First-principles data

Calculations on NbSiAs (space group P4/nmm) (+1% biaxial strain in the (001) plane) with DFT (PBEsol) (remark: doubtful) yield a product of resistivity and electron mean free path along the c direction of 50.50 10⁻¹⁶ Ω m².
With DFT (r2SCAN), we obtain for AuCu3-type ScGa3 (-2.25% biaxial strain in the (111) plane) a product of resistivity and electron mean free path along the c direction of 8.673 10⁻¹⁶ Ω m², an energy relative to the unstrained structure of 8.763 meV per atom and an average in-plane normal stress (+ tensile, − compressive) of -3.710 GPa.
Calculations on RuCuAl4 (space group #97) with DFT (r2SCAN) yield a product of resistivity and electron mean free path along the c direction of 17.48 10⁻¹⁶ Ω m².
Calculations on PtCu (space group #187) with DFT (r2SCAN) yield a product of resistivity and electron mean free path along the c direction of 13.67 10⁻¹⁶ Ω m².
With DFT (r2SCAN), we obtain for PtCuAl4 (space group #97) a product of resistivity and electron mean free path along the c direction of 10.36 10⁻¹⁶ Ω m².
With DFT (PBEsol), we obtain for Nb2ZrC3 (space group #164) (on the lattice of Hf2ZrC3) a product of resistivity and electron mean free path along the c direction of 12.61 10⁻¹⁶ Ω m².
With DFT (PBEsol), we obtain for CaPt5 (space group #191) a product of resistivity and electron mean free path along the c direction of 8.535 10⁻¹⁶ Ω m².
With DFT (PBEsol), we obtain for VNb2CN2 (space group #139) (on the lattice of ZrNb2CN2) a product of resistivity and electron mean free path along the c direction of 44.88 10⁻¹⁶ Ω m².
With DFT (r2SCAN), we obtain for 9R Li (space group #166) a product of resistivity and electron mean free path along the c direction of 9.652 10⁻¹⁶ Ω m² and an energy relative to bcc of -2.68 meV per atom.
With DFT (PBEsol), we obtain for Ga2Ge (space group I4/mcm) a product of resistivity and electron mean free path along the c direction of 6.623 10⁻¹⁶ Ω m².
Calculations on YAuSn (space group #186) with DFT (PBEsol) yield a product of resistivity and electron mean free path along the c direction of 140.9 10⁻¹⁶ Ω m².
Calculations on LuCu2Si2 (space group #139) (on the lattice of CaCu2Si2) with DFT (r2SCAN) yield a product of resistivity and electron mean free path along the c direction of 13.68 10⁻¹⁶ Ω m².
Calculations on Sc2BC2 (space group I4/mmm) with DFT (PBEsol) yield a product of resistivity and electron mean free path along the c direction of 10.18 10⁻¹⁶ Ω m².
Calculations on phi-AgIn2 (at 4 GPa) with DFT (PBEsol) yield a product of resistivity and electron mean free path along the c direction of 9.259 10⁻¹⁶ Ω m².
Calculations on TiTaSi2 (space group #123) with DFT (r2SCAN) yield a product of resistivity and electron mean free path along the c direction of 8.972 10⁻¹⁶ Ω m².
Calculations on epsilon-TiH2 with DFT (r2SCAN) yield a product of resistivity and electron mean free path along the c direction of 14.70 10⁻¹⁶ Ω m² and a relative energy (fluorite-type polymorph taken as zero) of -4.01 meV per atom.
With DFT (PBEsol), we obtain for cubic antiperovskite MgCNi3 (-3.6% biaxial strain in the (001) plane) a product of resistivity and electron mean free path along the c direction of 10.34 10⁻¹⁶ Ω m², an energy relative to the unstrained structure of 37.68 meV per atom and an average in-plane normal stress (+ tensile, − compressive) of -16.98 GPa.
With DFT (PBEsol), we obtain for Cu2PdH2 (space group #139) (on the lattice of Li2PdH2) a product of resistivity and electron mean free path along the c direction of 32.04 10⁻¹⁶ Ω m².
Calculations on CuAl2 (space group P4/mmm) with DFT (PBEsol) yield a product of resistivity and electron mean free path along the c direction of 7.871 10⁻¹⁶ Ω m².
With DFT (PBEsol), we obtain for rock-salt ScAs (space group #225) (+1.2% biaxial strain in the (001) plane) a product of resistivity and electron mean free path along the c direction of 38.12 10⁻¹⁶ Ω m², an energy relative to the unstrained structure of 4.016 meV per atom and an average in-plane normal stress (+ tensile, − compressive) of 2.638 GPa.
With DFT (PBEsol), we obtain for Sc2Co (space group #140) (on the lattice of Ta2Co) a product of resistivity and electron mean free path along the c direction of 16.38 10⁻¹⁶ Ω m².
With DFT (PBEsol), we obtain for Ti2NbCN2 (space group P3m1) a product of resistivity and electron mean free path along the c direction of 8.344 10⁻¹⁶ Ω m², a polycrystalline shear wave velocity of 5.527 km s⁻¹ and a Debye temperature ΘD from the average sound velocity of 848.9 K.
With r²SCAN+D3(BJ)-ATM, we obtain for W2N (space group #141) (on the lattice of Ti2N) a product of resistivity and electron mean free path along the c direction of 7.165 10⁻¹⁶ Ω m².
With DFT (r2SCAN), we obtain for LaRuGa (space group #129) (on the lattice of LaRuSi) a product of resistivity and electron mean free path along the c direction of 27.79 10⁻¹⁶ Ω m².
With DFT (r2SCAN), we obtain for hexagonal WC (at 7.5 GPa) a product of resistivity and electron mean free path along the c direction of 30.70 10⁻¹⁶ Ω m².
With DFT (PBEsol), we obtain for CdZn2Sb2 (space group P-3m1) a product of resistivity and electron mean free path along the c direction of 24.20 10⁻¹⁶ Ω m².
Calculations on Pt2Ga3 (space group #164) (+1.5% biaxial strain in the (0001) plane, other dimensions held) with DFT (PBEsol) yield a product of resistivity and electron mean free path along the c direction of 23.58 10⁻¹⁶ Ω m², an energy relative to the unstrained structure of 6.513 meV per atom and an average in-plane normal stress (+ tensile, − compressive) of 4.218 GPa.
With DFT (r2SCAN), we obtain for 3R-CaSi2 a product of resistivity and electron mean free path along the c direction of 48.15 10⁻¹⁶ Ω m².
With DFT (PBEsol), we obtain for TaMoCS (space group P3m1) a product of resistivity and electron mean free path along the c direction of 12.35 10⁻¹⁶ Ω m², a Voigt-Reuss-Hill Poisson ratio ν_VRH of 0.230, a longitudinal wave velocity of the polycrystalline aggregate of 6.761 km s⁻¹, a polycrystalline shear wave velocity of 4.005 km s⁻¹ and a Debye temperature ΘD from the average sound velocity of 567.9 K.
Calculations on Pd2AuCuSn (space group P3m1) with DFT (r2SCAN) yield a product of resistivity and electron mean free path along the c direction of 11.93 10⁻¹⁶ Ω m².
With DFT (PBEsol), we obtain for Ni3CdN (space group #221) (+3% biaxial strain in the (001) plane, other dimensions held) a product of resistivity and electron mean free path along the c direction of 13.03 10⁻¹⁶ Ω m², an energy relative to the unstrained structure of 27.10 meV per atom and an average in-plane normal stress (+ tensile, − compressive) of 12.04 GPa.
With DFT (r2SCAN), we obtain for Ti2TaC3 (space group #164) a product of resistivity and electron mean free path along the c direction of 10.99 10⁻¹⁶ Ω m².